Calculated properties

Crystal & Space group & Theory & Result \\
\hline
RbLiSe & P4/nmm & PET-OMAD-S (machine-learned potential) & arithmetic mean of the Voigt and Reuss shear moduli 14.48 GPa; E$_{VRH}$ 35.88 GPa; elastic stiffness constant C$_{11}$ 46.50 GPa; elastic stiffness constant C$_{12}$ 10.85 GPa; elastic stiffness constant C$_{13}$ 14.60 GPa; elastic stiffness constant C$_{33}$ 33.88 GPa \\
SrCaPt2Ga & Imm2 & SevenNet-0 (machine-learned potential) & arithmetic mean of the Voigt and Reuss shear moduli 19.82 GPa; E$_{VRH}$ 54.58 GPa; ν$_H$ 0.377; v$_L$ (polycrystal) 3.426 km/s; transverse sound velocity v$_t$ of the polycrystalline aggregate 1.523 km/s; Θ$_D$ (elastic) 180.3 K \\
Mg4SSe2Te & Pmm2 & GGA-PBEsol & arithmetic mean of the Voigt and Reuss shear moduli 14.31 GPa; E$_{VRH}$ 38.92 GPa; ν$_H$ 0.360; v$_L$ (polycrystal) 4.514 km/s; transverse sound velocity v$_t$ of the polycrystalline aggregate 2.111 km/s \\
cubic V$_2$MoMn & #216 & MACE-MPA-0 (machine-learned potential) & arithmetic mean of the Voigt and Reuss shear moduli 69.43 GPa; E$_{VRH}$ 189.0 GPa; elastic stiffness constant C$_{11}$ 378.5 GPa; elastic stiffness constant C$_{12}$ 151.7 GPa; elastic stiffness constant C$_{44}$ 49.44 GPa; ν$_H$ 0.361 \\
tetragonal V$_2$AuCu & #99 & PET-MAD-S 1.6 (machine-learned potential) & arithmetic mean of the Voigt and Reuss shear moduli 63.29 GPa; E$_{VRH}$ 169.0 GPa; elastic stiffness constant C$_{11}$ 216.9 GPa; elastic stiffness constant C$_{12}$ 164.7 GPa; elastic stiffness constant C$_{13}$ 130.4 GPa; elastic stiffness constant C$_{33}$ 254.5 GPa \\
tetragonal AgHg$_2$GaSe$_4$ & #121 & PET-OMat-S+D3(BJ) (machine-learned potential) & arithmetic mean of the Voigt and Reuss shear moduli 14.09 GPa; E$_{VRH}$ 38.76 GPa; elastic stiffness constant C$_{11}$ 63.11 GPa; elastic stiffness constant C$_{12}$ 47.56 GPa; elastic stiffness constant C$_{13}$ 46.65 GPa; elastic stiffness constant C$_{33}$ 59.89 GPa \\
rhombohedral Pd$_5$Pb & #155 & PET-OMat-S (machine-learned potential) & arithmetic mean of the Voigt and Reuss shear moduli 29.37 GPa; E$_{VRH}$ 82.19 GPa; elastic stiffness constant C$_{11}$ 180.3 GPa; elastic stiffness constant C$_{12}$ 131.1 GPa; elastic stiffness constant C$_{13}$ 97.56 GPa; elastic stiffness constant C$_{33}$ 208.9 GPa \\
rhombohedral ordered AlP$_{0.25}$As$_{0.75}$ & #160 & PET-OMAD-S (machine-learned potential) & arithmetic mean of the Voigt and Reuss shear moduli 37.22 GPa; E$_{VRH}$ 95.04 GPa; elastic stiffness constant C$_{11}$ 128.7 GPa; elastic stiffness constant C$_{12}$ 46.64 GPa; elastic stiffness constant C$_{13}$ 37.78 GPa; elastic stiffness constant C$_{33}$ 136.6 GPa \\
monoclinic Sc$_2$InGa$_3$N$_6$ & #6 & GGA-PBEsol & arithmetic mean of the Voigt and Reuss shear moduli 114.9 GPa; E$_{VRH}$ 291.2 GPa; ν$_H$ 0.268; v$_L$ (polycrystal) 7.438 km/s; transverse sound velocity v$_t$ of the polycrystalline aggregate 4.190 km/s; Θ$_D$ (elastic) 633.2 K \\
cubic IrPtGe & #216 & PET-OMat-S (machine-learned potential) & arithmetic mean of the Voigt and Reuss shear moduli 69.38 GPa; E$_{VRH}$ 186.4 GPa; elastic stiffness constant C$_{11}$ 354.6 GPa; elastic stiffness constant C$_{12}$ 121.0 GPa; elastic stiffness constant C$_{44}$ 48.27 GPa; ν$_H$ 0.344 \\
tetragonal ordered Mg$_{0.4}$Cd$_{0.6}$Se & #119 & PET-OMAD-S (machine-learned potential) & arithmetic mean of the Voigt and Reuss shear moduli 13.47 GPa; E$_{VRH}$ 37.02 GPa; elastic stiffness constant C$_{11}$ 71.93 GPa; elastic stiffness constant C$_{12}$ 32.95 GPa; elastic stiffness constant C$_{13}$ 44.04 GPa; elastic stiffness constant C$_{33}$ 57.31 GPa \\
tetragonal Cu$_2$TlAlTe$_4$ & #121 & PET-OMAD-S+D3(BJ) (machine-learned potential) & arithmetic mean of the Voigt and Reuss shear moduli 18.40 GPa; E$_{VRH}$ 49.67 GPa; elastic stiffness constant C$_{11}$ 70.21 GPa; elastic stiffness constant C$_{12}$ 47.78 GPa; elastic stiffness constant C$_{13}$ 48.09 GPa; elastic stiffness constant C$_{33}$ 67.73 GPa \\
ZnZrRuRh & F-43m & PET-OMat-S (machine-learned potential) & arithmetic mean of the Voigt and Reuss shear moduli 58.93 GPa; E$_{VRH}$ 158.2 GPa; elastic stiffness constant C$_{11}$ 221.5 GPa; elastic stiffness constant C$_{12}$ 139.2 GPa; elastic stiffness constant C$_{44}$ 74.97 GPa; ν$_H$ 0.342 \\
orthorhombic Ru$_2$CuAl$_3$ & #65 & PET-OMAD-S (machine-learned potential) & arithmetic mean of the Voigt and Reuss shear moduli 101.8 GPa; E$_{VRH}$ 256.0 GPa; ν$_H$ 0.258; v$_L$ (polycrystal) 6.495 km/s; transverse sound velocity v$_t$ of the polycrystalline aggregate 3.709 km/s; Θ$_D$ (elastic) 522.3 K \\
trigonal SnPt$_3$S$_8$ & #164 & rVV10 & arithmetic mean of the Voigt and Reuss shear moduli 29.88 GPa; E$_{VRH}$ 74.58 GPa; elastic stiffness constant C$_{11}$ 170.5 GPa; elastic stiffness constant C$_{12}$ 51.67 GPa; elastic stiffness constant C$_{13}$ 26.24 GPa \\
trigonal BGaAlP$_3$ & #156 & MACE-MPA-0 (machine-learned potential) & arithmetic mean of the Voigt and Reuss shear moduli 38.01 GPa; E$_{VRH}$ 100.2 GPa; elastic stiffness constant C$_{11}$ 139.7 GPa; elastic stiffness constant C$_{12}$ 69.56 GPa; elastic stiffness constant C$_{13}$ 56.09 GPa; elastic stiffness constant C$_{33}$ 183.7 GPa \\